Calculations on AgCoRuV [Pmmm] with DFT (r2SCAN) (remark: doubtful) yield an average volume per atom of 13.8 Å³/atom.
With PET-MAD-S 1.6 (machine-learned potential), we obtain for YPo [P6₃/mmc] a formation energy of -1.07 eV/atom.
With BLYP, we obtain for CsIO₃ (caesium iodate) [R3m] (-2.4% isotropic strain within the (0001) plane) (remark: without LO-TO splitting) an ω_max(Γ) of 641 1/cm.
With rVV10, we obtain for C₁₂H₈N₂Te₄ [P1̄] a bulk modulus B_0 of 22 GPa.
With AM05, we obtain for Hg₂Pb₂S₃Te [Amm2] a CBM effective mass of 0.31 mₑ.
With DFT (r2SCAN), we obtain for Cu7Sn3 [C2/m] (+1.5% uniaxial strain along [001]) a density of states within about 0.2 eV of the Fermi energy of 0.289 states/eV per atom.
Calculations on TlAg₇ [Fm3̄m] with SCAN+rVV10 (remark: doubtful: the k-mesh, or the interpolation on it, may be too coarse) yield a density of states within about 0.2 eV of the Fermi energy of 0.205 states/eV per atom.
With PET-OMat-S (machine-learned potential), we obtain for TiAg₂S₃ [Cmc2₁] a formation energy of -0.65 eV/atom.
Calculations on Rh₄MnZr₅ [P4/mmm] with hybrid DFT (HSE06) yield a formation energy of -0.66 eV/atom.
With HISS, we obtain for Al₄GaN₂As₃ [I4̄m2] (under 3 GPa pressure) a theoretical electronic band gap of 0.34 eV.
Calculations on KCuGaF6 [C2] with BEEF-vdW yield a magnetic moment per atom of 0.11 Bohr magnetons per atom.
Calculations on GaZn₂Rh [P2₁/m] (+1% biaxial (001) strain at constant perpendicular cell length) with DFT (r2SCAN) yield a mean nearest-neighbour (NN) spacing of 2.510 Å, a d_min(Zn–first shell) of 2.439 Å and a first-shell Zn bond distance (max.) of 2.901 Å.
With SevenNet-0 (machine-learned potential), we obtain for Ru₄Fe₅Si₃ [Imm2] a bulk modulus B_0 of 228 GPa.
Calculations on In₃PAsSb [Pm] with PET-MAD-S 1.6+D3(BJ) (machine-learned potential) yield a Debye temperature from elastic constants of 230.0 K.
With DFT (r2SCAN), we obtain for FeNbTi₃ [C2/m] (under 6 GPa pressure) a first-shell Fe bond distance (max.) of 2.580 Å and a relative volume change of -3.695 %.
Calculations on ThCr2Si2-type Cu₂BaS₂ ([110] axis strained uniaxially by -1.5%) with DFT (LDA) yield a theoretical minimum direct band gap of 0.375 eV. In experiments on unstrained Cu2BaS2 (α, Pnma), the band gap is 2.3 eV.
With r2SCAN-L, we obtain for PdNiCuSn [Pmmm] (+1.2% shear strain between [001] and [010]) a density of states within about 0.2 eV of the Fermi energy of 0.446 states/eV per atom, an average Fermi velocity of 5.791 10⁵ m/s, an elastic strain energy of 0.329 meV/atom and a shear stress of 0.622 GPa.
With DFT (r2SCAN), we obtain for TlAsP₂S₆ [P2₁] (constrained to the TlSbP₂S₆ lattice) a harmonic mean of the directional hole effective masses of 1.730 mₑ.
Calculations on InYb₃C [Pm3̄m] ([111] axis strained uniaxially by -0.5%) with GAM yield a density of states within about 0.2 eV of the Fermi energy of 1.481 states/eV per atom, an elastic strain energy of 0.167 meV/atom and a uniaxial stress (+ tensile, − compressive) of -0.262 GPa.
Calculations on GaW₄Te₄Se₄ [F4̄3m] with DFT (r2SCAN) (remark: doubtful: it includes the strain energy of another functional's geometry) yield a formation energy of -0.36 eV/atom.
With DFT (r2SCAN), we obtain for HgCaPH [P6₃mc] a CBM effective mass of 0.21 mₑ.
With DFT-PBEsol, we obtain for Li4NpO5 [I4/m] a theoretical electronic band gap of 0.65 eV.
With DFT (r2SCAN), we obtain for HfZrTi2O8 [Pm] a harmonic mean of the directional hole effective masses of 1.911 mₑ.
Calculations on PbCd₂S₃ [I4/mmm] with DFT (r2SCAN) yield a formation energy of -0.65 eV/atom.
With DFT-PBEsol, we obtain for LiGeBiS₃ [P3m1] a formation energy of -0.60 eV/atom.
Calculations on a sheet of TiSSe with SevenNet-l3i5 (machine-learned potential) (remark: without LO-TO splitting) yield an ω_max(Γ) of 355 1/cm.
With DFT-PBEsol, we obtain for AuCaP [I4̄m2] a formation energy of -0.84 eV/atom.
With GW (G0W0 from r2SCAN), we obtain for Zn₃CdSe₃Te [R3m] a theoretical minimum direct band gap of 1.800 eV.
With DFT (r2SCAN), we obtain for In₂AuAg₂Co [P4̄m2] (constrained to the CoPd₂AuIn₂ lattice) a mean nearest-neighbour (NN) spacing of 2.751 Å and a ⟨d⟩ from the Ag site to its 9 NNs of 2.852 Å.
With HSE12s, we obtain for IrF₄ (iridium(IV) fluoride) [Fdd2] (under 7.5 GPa pressure) a magnetic moment per atom of 0.20 Bohr magnetons per atom.
Calculations on UTlF₆ [R3̄] with SevenNet-0 (machine-learned potential) yield a min. optical phonon freq. at Γ (imag. as negative) of 24.91 1/cm.
Calculations on Ni₅Ti [Cmmm] with TM (remark: doubtful: it includes the strain energy of another functional's geometry) yield a formation energy of -0.28 eV/atom.